Calculated properties

According to r2SCAN meta-GGA, HfScLiCuSn4 [Pmm2] has a reflectance at 589 nm of 51.42 %, a refractive index at 589 nm of 3.002, an extinction coefficient at 589 nm of 2.950, a refractive index at 193 nm of 1.014 and an extinction coefficient at 193 nm of 2.443. According to r2SCAN meta-GGA, orthorhombic germanium diselenide [No. 43] (+1.2% biaxial strain in the (100) plane) has a longest distance from Se to its first shell of neighbours of 2.384 Å and a strain normal to the (100) plane of -0.700 %. According to rSCAN, orthorhombic AuNaS2 [No. 63] has a theoretical smallest direct gap of 1.037 eV. According to EAM (force field), AgCu7 [R-3m] has an elastic constant C44 of 25.75 GPa, a Poisson's ratio (Hill average) of 0.394, a longitudinal speed of sound in a polycrystal of 4.162 km/s, a transverse speed of sound in a polycrystal of 1.744 km/s and an elastic Debye temperature of 251.6 K.